Computed values

Formula & Case & Theory & Remark & Binding energy Eb of the silicon 2p3/2 level with respect to the vacuum level of the surface without adsorbates (calibrated to one measured line) [eV] & XPS chemical shift of Si 2p3/2 from the substrate component [eV] \\
\hline
Si(100)-(2×1) with two F atoms per dimer, one at each end & Si atom (in SiH4, which has no bond to the surface; bonded to 4 H) of reacted Si2H6 (split into H4Si (with no bond to the surface) and FH2Si (with F from the slab, on Si)), coverage 0.85 per nm² & HSE06 ΔSCF on r2SCAN+rVV10 geometries & its lab check passed, but had no case like this; other products may be lower & 106.57 & 0.85 \\
pristine (0001) facet of β-phase Si3N4 & surface Si atom (bonded to 3 N, and to O of the adsorbate; 0.2 Å below the adsorbate-free surface's top heavy atom) beside intact adsorbed Ti(OiPr)4, coverage 0.67 per nm² & HSE06 ΔSCF on r2SCAN+rVV10 geometries & its lab check passed, but had no case like this; the surface is metastable, as it has a lower form & 107.12 & 0.31 \\